First-principles data

Q: What does r2SCAN give for Mo3Cr3Ga2 in R32, No. 155?
A: The formation energy is 0.00 eV per atom.

Q: What does r2SCAN give for Sr2Pd4Bi3 in Cmce?
A: The formation energy is -0.61 eV per atom.

Task: estimate the r2SCAN+U+rVV10 result for Mn2Sb3O5I3 in P-1, No. 2.
Answer: formation energy -1.35 eV per atom

Task: estimate the r2SCAN result for ZrNbMo2 in P4/mmm, No. 123.
Answer: formation energy -0.01 eV per atom

Q: What does r2SCAN give for TiV3Ga2 in C2/m, No. 12?
A: The formation energy is -0.27 eV per atom.

Task: estimate the r2SCAN+U result for LiMn(SO4)(OH) in P21/c.
Answer: formation energy -1.87 eV per atom

Task: estimate the r2SCAN+rVV10 result for TlAgPu2Br8 in P2/m, No. 10.
Answer: formation energy -1.46 eV per atom

Q: What does r2SCAN give for ScZrRh6 in P63/mmc, No. 194?
A: The formation energy is -0.66 eV per atom.

Q: What does r2SCAN give for CuAsTe in C2/m, No. 12?
A: The formation energy is 0.04 eV per atom.

Task: estimate the r2SCAN+rVV10 result for C32H34N4O2 in P-1, No. 2.
Answer: formation energy 0.03 eV per atom

Q: What does r2SCAN+U+rVV10 give for Tl3TiCl6 in P21/c?
A: The formation energy is -1.47 eV per atom.

Task: estimate the r2SCAN result for Mo4Al3 in I4/mmm.
Answer: formation energy -0.23 eV per atom

Task: estimate the r2SCAN+rVV10 result for SrSe4Br6 in P-1.
Answer: formation energy -0.67 eV per atom

Task: estimate the r2SCAN result for KCuTiSe3 in P21/m.
Answer: formation energy -1.16 eV per atom

Q: What does r2SCAN give for ScMgRuCu in F-43m, No. 216?
A: The formation energy is -0.23 eV per atom.

Q: What does r2SCAN+U give for PbMn(SO4)2 in P43212?
A: The formation energy is -1.77 eV per atom.

Q: What does r2SCAN+U give for Sr6UO8 in Fm-3m?
A: The formation energy is -3.16 eV per atom.

Task: estimate the r2SCAN+rVV10 result for C9H10Cl2N2 in P-1.
Answer: formation energy -0.20 eV per atom

Q: What does r2SCAN give for Ca2IrZnN in P4/mmm, No. 123?
A: The formation energy is -0.62 eV per atom.

Q: What does r2SCAN+U+rVV10 give for Rb3Mo2Br9 in P63/mmc?
A: The formation energy is -1.41 eV per atom.

Task: estimate the r2SCAN result for Sn2(PO4)2(SO4) in Cc, No. 9.
Answer: formation energy -1.95 eV per atom

Q: What does r2SCAN+rVV10 give for BaSnP2 in I-42d?
A: The formation energy is -0.71 eV per atom.

Task: estimate the r2SCAN result for BaSi2O2N2 in Cmc21, No. 36.
Answer: formation energy -2.29 eV per atom

In experiments on (NH4)2Fe(SO4)2·6H2O (P21/c), the formation enthalpy is -3922 kJ/mol for Fe(NH4)2(SO4)2(H2O)6, or -1.042 eV/atom (monoclinic).
Task: estimate the r2SCAN+U+rVV10 result for (NH4)2Fe(SO4)2·6H2O in P21/c.
Answer: formation energy -1.12 eV per atom